DFT results

Within ωB97M-V//ωB97X-D3(BJ), the gas-phase dissociative ionization e⁻ + Rh(cod) → Rh + cod⁺ + 2 e⁻ (cod: 1,5-cyclooctadiene) (remark: not checked against measurements; a ground state's spin is unsure; an atom's spin-orbit lowering may be too small) is found to have a thermodynamic threshold energy at 0 K of 11.28 eV.
Within r²SCAN with spin–orbit coupling + Boltzmann transport with a constant mean free path, HfRhSn [P-62m] (cell and coordinates from the r²SCAN meta-GGA) (remark: the same calculation in r2SCAN missed its lab check; so anisotropic that a polycrystal's value can lie far from the mean; numerically unsure, as it hardly conducts in one direction) is found to have an ordinary low-field Hall coefficient R_H for B ∥ a at 295 K (negative for electrons) of 5.15 ×10⁻¹⁰ m³/C, a normal Hall coefficient at 295 K in a weak magnetic field parallel to c (negative for n-type conduction) of -141 ×10⁻¹⁰ m³/C and an orientation-averaged normal Hall coefficient at 295 K (low field, negative for n-type conduction) of -43.5 ×10⁻¹⁰ m³/C.
Within GGA-PBEsol, Mn_i migration in HfZrO4 [Pc] (an ordered alloy, path: the lowest for long-range travel along one line, charge +3) (remark: not checked against measurements) is found to have a diffusion energy barrier of 2.39 eV.
hexafluoroacetylacetone (enol) adsorbed on Ru(0001), with a full layer of H in fcc hollows (molecularly adsorbed at 0.99 per nm²) was studied in r²SCAN+rVV10, where its deformation energy of the surface equals 0.00 eV, its E(adsorbate in adsorbed geometry) − E(relaxed free adsorbate) equals 0.03 eV, its interaction energy (E_int) of the distorted fragments, adsorbate and surface equals -0.69 eV and its nonlocal dispersion contribution to the adsorption energy equals -0.56 eV.